1T-hafnium(IV) telluride [P-3m1, no. 164], magnesium-on-hafnium substitution, 25% Mg substitution / LDA (VWN) / electronic density of states near the Fermi level (within about 0.4 eV) 0.476 states/eV per atom
Ba2Pt6GaAs [R-3m] / r2SCAN+SOC / electronic density of states near the Fermi level (within about 0.4 eV) 0.387 states/eV per atom
YScCu intermetallic [I4mm, no. 107], neutral yttrium-on-scandium antisite defect, 27 atoms per supercell / HSE / electronic density of states near the Fermi level (within about 0.4 eV) 0.708 states/eV per atom
hexagonal Mn₃Sn [P6₃/mmc, no. 194], gold-on-tin substitution, 1 in every 6 substituted / r²SCAN / electronic density of states near the Fermi level (within about 0.4 eV) 0.720 states/eV per atom / spin polarization around the Fermi energy -50.95 % / total magnetization of the cell 69.33 μ_B / largest single-site spin moment (m_max) 3.991 μ_B
Sr2Pd4Ge3Si [P-4m2], neutral Ge vacancy (5-fold site), 30-atom cell / HSE / electronic density of states near the Fermi level (within about 0.4 eV) 0.349 states/eV per atom
HfZrTiN3 [P-6m2], Ta substituting for Hf (site 1 of 2), 1 in 8 / GGA-PBEsol / electronic density of states near the Fermi level (within about 0.4 eV) 0.295 states/eV per atom
Ba2Cu4Zn5 [C2/m], Pt substituting for Cu (next to 2 Cu and 4 Zn), 12.5% Pt / GGA-PBEsol / electronic density of states near the Fermi level (within about 0.4 eV) 0.451 states/eV per atom
ScAu₅ intermetallic [P-62m, no. 189], copper-on-gold substitution (next to 10 Au and 2 Sc), 1 in every 30 substituted / GGA-PBEsol / electronic density of states near the Fermi level (within about 0.4 eV) 0.490 states/eV per atom
yttrium aluminum carbide (Y₃AlC₃) [Pmma, no. 51], cadmium-on-aluminum substitution, 1 in every 4 substituted / r2SCAN+SOC / electronic density of states near the Fermi level (within about 0.4 eV) 0.293 states/eV per atom
CaMgCu [P4/nmm] / LDA (VWN) / electronic density of states near the Fermi level (within about 0.4 eV) 0.588 states/eV per atom
Ag₂Cu₇ intermetallic [P-31m, no. 162], neutral vacant copper site (next to 6 Ag and 6 Cu), 27 atoms per supercell / r²SCAN / electronic density of states near the Fermi level (within about 0.4 eV) 0.276 states/eV per atom
Y8Si3Te3Se [R-3m], neutral H interstitial, 30-atom cell / HISS / electronic density of states near the Fermi level (within about 0.4 eV) 0.293 states/eV per atom
strontium gold aluminum antimonide (Sr₂Au₃Al₄Sb) [P-4m2, no. 115], zinc-on-gold substitution (4-fold site), 1 in every 12 substituted / GGA-PBEsol / electronic density of states near the Fermi level (within about 0.4 eV) 0.418 states/eV per atom
YbIn [Pm-3m] / HSE03 / electronic density of states near the Fermi level (within about 0.4 eV) 0.432 states/eV per atom
nickel selenide (Ni₂Se₃) [R-3c, no. 167], (0001)-oriented surface, t_film = 10.4 Å / GGA-PBEsol / electronic density of states near the Fermi level (within about 0.4 eV) 0.640 states/eV per atom
Mn₁₀FeOs intermetallic [P1, no. 1] / OFR2 / electronic density of states near the Fermi level (within about 0.4 eV) 1.304 states/eV per atom
barium yttrium manganese sulfide (BaYMnS₄) [P2₁/m, no. 11], neutral yttrium-on-manganese antisite defect, 28 atoms per supercell / r2SCAN+rVV10 / electronic density of states near the Fermi level (within about 0.4 eV) 0.111 states/eV per atom / spin polarization around the Fermi energy 97.60 % / total magnetization of the cell 12 μ_B / largest single-site spin moment (m_max) 3.433 μ_B
TaMo6 [R-3] / r2SCAN-L / electronic density of states near the Fermi level (within about 0.4 eV) 0.555 states/eV per atom
Hf4Ru7Si6 [Im-3m] / WC / electronic density of states near the Fermi level (within about 0.4 eV) 0.646 states/eV per atom
scandium zirconium oxide (ScZr₃O) [Pm-3m, no. 221], titanium-on-scandium substitution, 1 in every 8 substituted / r2SCAN+SOC / electronic density of states near the Fermi level (within about 0.4 eV) 0.876 states/eV per atom
gold indium antimonide (Au₄In₃Sb₃) [P3m1, no. 156], cadmium-on-gold substitution (site 3 of 4), 8.33% Cd substitution / GGA-PBEsol (remark: doubtful) / electronic density of states near the Fermi level (within about 0.4 eV) 0.364 states/eV per atom
vanadium molybdenum silicide (V₂MoSi) [P4₂/mmc, no. 131] / r²SCAN (remark: doubtful: the average over energy may be far from the value at the Fermi level itself, and can even change the other way) / electronic density of states near the Fermi level (within about 0.4 eV) 0.742 states/eV per atom
barium platinum silicide (Ba₂PtSi) [Amm2, no. 38], germanium-on-silicon substitution, 1 in every 8 substituted / r²SCAN / electronic density of states near the Fermi level (within about 0.4 eV) 0.573 states/eV per atom
yttrium ruthenium arsenide (YRu₆As₄) [P-6m2, no. 187], lead-on-arsenic substitution (9-fold site), 1 in every 12 substituted / GGA-PBEsol / electronic density of states near the Fermi level (within about 0.4 eV) 0.618 states/eV per atom